DFT results

| formula | symmetry | case | functional | remark | Pd-rich equilibrium activation enthalpy of diffusion via V_Pd, with its most stable site as the zero of energy [eV] | equilibrium E_a for Pd-vacancy-assisted diffusion from the ground-state site, Si-rich [eV] |
|---|---|---|---|---|---|---|
| Pd2Si | P-62m | dissolved La, rich limits set by the pure elements or spontaneous vacancies, ignoring other compounds | r²SCAN | this method missed its lab check; this route is in doubt | 4.00 | 1.30 |